First-principles data

YCu3(OH)6Cl3 (space group P-3m1, #164)
functional: r²SCAN+U
average Bader charge of Y: 2.33 e
average Bader charge of Cu: 1.24 e
average Bader charge of O: -1.24 e
average Bader charge of H: 0.61 e
average Bader charge of Cl: -0.76 e

TaFeCoPt (space group Pmmm)
functional: r²SCAN
V/N: 13.4 Å^3/atom

Ag5TeO6 (space group C2/m, #12)
functional: r²SCAN
remark: elastically unstable
elastic constant C46: 19.3 GPa

Tl3US4 (space group Cmmm, #65)
functional: r²SCAN+rVV10 shifted to the HSE06 gap
refractive index at 589 nm for light polarized along a: 3.05
RI at 589 nm (along b): 3.26
refractive index n in the crystallographic c direction at λ = 589 nm: 3.12

NaAcF4 (space group P4/mmm, #123)
functional: HSE06
calculated smallest direct gap: 8.66 eV
calculated energy gap including spin-orbit interaction: 8.28 eV
calculated smallest direct gap including spin–orbit coupling (SOC): 8.46 eV

Cu2AuZn3 (space group Cmmm, #65)
functional: r²SCAN
3d-projected local density of states at the Fermi level per eV per copper atom: 0.074
5d-projected local density of states at the Fermi level per eV per gold atom: 0.060
3d-projected local density of states at the Fermi level per eV per zinc atom: 0.006

CaHfSiO5 (space group C2/c)
functional: r²SCAN shifted to the HSE06 gap
static index of refraction (electronic only): 1.79
optical dielectric constant: 3.19
n at 589 nm: 1.81
double refraction at long wavelengths: 0.052
birefringence Δn at 589 nm: 0.056
Vd: 55

ordered BaSe0.75S0.25 (space group Pmmm, #47)
functional: r²SCAN+rVV10
energy above the ground-state hull: 6 meV atom⁻¹
cohesive energy per atom: 4.91 eV atom⁻¹
ρ: 4.82 g/cc

C4H6FKN2O6S (space group P-1)
functional: r²SCAN+rVV10
zz component of the K electric-field-gradient tensor in its principal axis system: 1.38 ×10²¹ V/m²
EFG asymmetry (K): 0.95
magnitude of the K quadrupole coupling constant: 2.02 MHz
highest K NQR frequency: 1.15 MHz
zz component of the S electric-field-gradient tensor in its principal axis system: 1.19 ×10²¹ V/m²
EFG asymmetry (S): 0.99

Sc4GaSiC2 (space group P-6m2)
functional: r²SCAN
width of the energy range where the principal components of Re ε differ in sign: 0.57 eV
mean imaginary part of the interband dielectric function from 800 to 2500 nm: 15

KLuBeSe3 (space group Cmcm)
functional: r²SCAN+rVV10 shifted to the HSE06 gap
optical absorption edge at 1 μm⁻¹ (direct transitions only): 3.12 eV
calculated optical absorption onset relative to Eg: 0.18 eV
optical absorption edge at 10 μm⁻¹ (direct transitions only): 3.84 eV
α_dir(589 nm): 0.00 per μm
ideal solar cell efficiency η (thickness L = 0.5 μm, direct absorption): 3.1 %

MgHg2S3 (space group Imm2)
functional: r²SCAN+rVV10
K/G: 4.00
P-wave velocity VP: 3.72 km/s
vt: 1.61 km/s
average speed of sound: 1.82 km/s
ΘD: 187 K
κ_min: 0.46 W/m·K